DFT results

crystal; case; theory; remark; 0 K thermochemical threshold energy [eV]
electron-impact cracking of H2SO4 gas to SO2(OH)⁺ + OH + 2e⁻; parent molecule: sulfuric acid; ωB97M-V//ωB97X-D3(BJ); not checked against measurements; 13.41
gas-phase dissociative electron attachment e⁻ + SeH(OEt) → SeH⁻ + OEt; -; B2GP-PLYP-D3(BJ)//ωB97X-D3(BJ); "not checked against measurements; a structure keeps a stray imaginary mode"; 0.07